AlMe3 adsorbed on 4H-SiC(0001), with one H on each top Si atom, molecularly adsorbed at 1.02 per nm² / HSE06-D3//r2SCAN+rVV10 (remark: not checked against measurements) / energy of adsorption from one-half of an isolated hexamethyldialuminum molecule: 0.00 eV
reduced-density amorphous InGaZnO4 (ρ = 5.53 g cm⁻³), Ga atom (bonded to 4 O; 3.51 Å from the defect) at an O vacancy (charge +2; the missing O was bonded to 1 In and 2 Ga; nearest metals In at 2.3 Å, Ga at 2.5 Å, Zn at 2.9 Å, Ga at 3.1 Å and Ga at 3.5 Å) / LAK on r2SCAN geometries (remark: such values missed their lab check; a learned potential made the glass) / C_Q (e²qQ/h) of ⁷¹Ga: 12.2 MHz
bare TiN(100) surface, reaction [C2H3O2]* + Zr(NMe2)4 → NMe2* + [C2H3O2]Zr(NMe2)3* (Zr(NMe2)4 = tetrakis(dimethylamido)zirconium) at a full inhibitor layer of acetic acid (bound by AcOH → C2H3O2* + ½ H2; 5.6 per nm²), less one molecule per cell,, lateral cell area 1.78 nm², under 10 Pa of gas / transition-state theory on optB88-vdW//r2SCAN+rVV10 (remark: not checked against measurements; from a constrained structure, not a true saddle; the top may be a constrained point on the way into the layer; with estimated vibrations) / log10 of the reverse rate constant in s⁻¹ at 250 °C: 12.7
(01-12) InF3, ligand transfer F* + GeCl4 → Cl* + GeFCl3, which hands Cl to a top In atom (originally bonded to 6 F), surface area of 1.17 nm² per cell / HSE06-D3(BJ)//r2SCAN+rVV10 (remark: r2SCAN+rVV10 missed its lab check on barriers) / intrinsic barrier from the adsorbed state: 0.18 eV / ETS relative to the separated reactants: -0.25 eV / Ea,rev (from the adsorbed products): 0.35 eV / highest overall barrier between any state and a later state, with the desorption step counted: 0.33 eV
Al in place of Si at the Σ = 5 (210) symmetric tilt grain boundary (tilt axis [001]) in fluorite NiSi2, substitutional at a Si site 2.0 Å from the GB plane, one solute per 1.30 nm² / r²SCAN (remark: not checked against measurements) / E_seg vs. substitutional solute in bulk NiSi2 (E_seg < 0: segregation favored): 0.16 eV
bare Ru(0001) against SiOCH (modelled by methylated amorphous SiO2 with 2.8 Si-CH3 and 1.4 OH per nm²), initial uptake of bis(ethylcyclopentadienyl)ruthenium after the inhibitor 1,3-dimethylimidazol-2-ylidene (100 Pa; a full layer wherever it stays), at 10 Pa precursor / transition-state theory on rev-vdW-DF2//r2SCAN+rVV10 (no better than guessing on published processes) (remark: this method missed its lab check on sticking probabilities; first steps on ideal surfaces, not a film's selectivity; one patch of a glass that a learned potential made; the slab may have a lower form; this approach missed its lab check on selectivity; uptake on Ru(0001) is rough; uptake on SiOCH may be too high) / base-10 logarithm of the uptake rate on Ru(0001) relative to SiOCH at 250 °C: -8.9 / base-10 logarithm of the uptake rate on Ru(0001) relative to SiOCH at 350 °C: -8.2
loss of one O atom from adsorbed MoO(CH2CHCHCH2) to the Mo(110) surface, leaving Mo(CH2CHCHCH2)* and O* / harmonic transition-state theory on r2SCAN+rVV10//rev-vdW-DF2 (remark: the same calculation in rev-vdW-DF2 missed its lab check on barriers; no saddle was found on the path) / log10 of the backward rate constant in site⁻¹ s⁻¹ at 300 °C and unit coverages: 7.1
H-covered Si(001)-2×1, strained by −3.0% in its plane, reaction GeH4(g) + H* → GeH3* + H2(g) (exchange with a surface group; the two bonds swap partners) at a surface Si atom, 2.22 nm² cell / rev-vdW-DF2//r2SCAN+rVV10 (remark: not checked against measurements; a lower path may exist) / forward reaction barrier from the adsorbed state: 2.48 eV / TS energy vs. separated reactants: 2.31 eV / activation energy of the reverse reaction starting from the adsorbed products: 2.70 eV / energetic span δE, max(Ej − Ei) with state j after state i, desorption included: 2.48 eV
CH adsorbed on O-precovered Ru(0001) with 3.9 O atoms per nm², in-plane cell area 1.02 nm² / rev-vdW-DF2 / minimum bond length from adsorbed-species carbon to surface ruthenium: 2.00 Å / d_C–H of the adsorbed species: 1.10 Å
amorphous indium gallium zinc oxide with an atomic ratio of In:Ga:Zn = 3:1:1, O atom (bonded to 3 In and 1 Ga; 3.32 Å from the defect) at an O vacancy (charge +2; the missing O was bonded to 3 In; nearest metals In at 2.6 Å, In at 2.6 Å, In at 2.7 Å, In at 3.1 Å and In at 3.5 Å) / r²SCAN (remark: such values missed their lab check; a learned potential made the glass) / ¹⁷O quadrupolar coupling constant C_Q: -1.69 MHz / EFG asymmetry parameter η: 0.41
F⁻-induced Si–Si bond scission in the silicon model cluster SiH2(OH)–SiH3 in water, with 3 extra explicit water molecules and 1 M etchant, via an associative route / PBE0-D3(BJ)/SMD//B3LYP-D4 (remark: this method missed its lab check; in ωB97M-V/SMD it lies below a neighboring minimum, so is no barrier from that side) / relative Gibbs energy of the third transition state (hydrogen transfer, 25 °C, separated reactants = 0): 44.7 kJ/mol
2H-MoTe2:As (P63/mmc, [As] = 5.4×10²⁰ cm⁻³, 2.08% of Te sites), periodically doped bulk layered solid, neutral dopants, cell held at the pristine r2SCAN+rVV10 size and shape, no spin-orbit interaction / LAK on r2SCAN+rVV10 geometries (remark: the same calculation in HSE06 missed its lab check) / conductivity effective mass along c for the undoped host with rigid bands at the same hole concentration: 1.98 m_0 / rigid-band in-plane (⊥ c) optical effective mass of the undoped host at the same hole density: 0.984 m_0
free pair of neutral nitrogen and osmium atoms, lowest-energy state found, classical scattering from the repulsive branch, as a function of c.m. collision energy / scalar-relativistic r2SCAN (remark: not checked against measurements) / transport cross-section σtr at E = 100 eV: 2.61 Å² / transport cross-section σtr at E = 300 eV: 1.66 Å² / transport cross-section σtr at E = 1000 eV: 0.871 Å² / transport cross-section σtr at E = 3000 eV: 0.417 Å²
the gas-phase dissociation Zn(NiPr2) → Zn + NiPr2 / ωB97M-V//ωB97X-D3(BJ) (remark: not checked against measurements) / BDE(0 K): 0.44 eV
Si-Si bond cleavage in SiH2(OH)-SiH3 (a cluster model of silicon) by OH⁻ in aqueous solution, with 3 extra explicit water molecules and 1 M etchant, via an associative route / r2SCAN-D4/SMD//B3LYP-D4 (remark: this method missed its lab check) / Gibbs energy change ΔG for forming the prereaction complex from the separated reactants at 25 °C: -16.8 kJ/mol / ΔG_TS1 relative to the sum of the isolated reactants (Si–O bond making, T = 25 °C): 33.4 kJ/mol / relative free energy ΔG of the adduct IM1 at 25 °C (separated reactants taken as zero): 14.4 kJ/mol / G_rel of the second TS (Si–Si bond rupture, 25 °C, zero at the isolated reactants): 21.8 kJ/mol / Gibbs free energy of the second intermediate (bond cleaved, new group on the central atom) relative to the separated reactants at 25 °C: -13.4 kJ/mol / relative Gibbs energy of the third transition state (hydrogen transfer, 25 °C, separated reactants = 0): -20.6 kJ/mol
MoBr3 adsorbed on Si-terminated Mo3Si(110) / detailed balance with unit sticking on RPBE//rev-vdW-DF2 (remark: the same calculation in rev-vdW-DF2 missed its lab check on binding energies) / common logarithm of the desorption rate coefficient k_des in s⁻¹ at 200 °C: -10.3 / common logarithm of the desorption rate coefficient k_des in s⁻¹ at 300 °C: -5.3 / common logarithm of the desorption rate coefficient k_des in s⁻¹ at 400 °C: -1.9